Simulation summary

We ran r2SCAN on 4H-SiC (P63mc) with S on 6.25% of the Si sites (3.0×10²¹ cm⁻³) (periodic array of neutral dopants, site beside 4 C (quasi-cubic), at the undoped r2SCAN lattice, site symmetry m) (remark: not checked against measurements) and found that its lattice strain along c if the cell were freed is 0.218 %, its lattice strain perpendicular to c if the cell were freed is 0.469 %, its linear lattice strain per dopant density is 1.27 Å³ and its calculated change in the band gap from the dopants' lattice strain alone is 0.014 eV.
When GaN (P63mc) with F on 6.25% of the N sites (2.7×10²¹ cm⁻³) (periodic array of neutral dopants, at the undoped r2SCAN lattice, site symmetry m) is calculated with r2SCAN (remark: not checked against measurements; another form is close in energy, and other methods may prefer it), the lattice strain along c if the cell were freed is 1.046 %, the lattice strain perpendicular to c if the cell were freed is 0.118 %, the linear lattice strain per dopant density is 1.56 Å³ and the calculated change in the band gap from the dopants' lattice strain alone is -0.116 eV.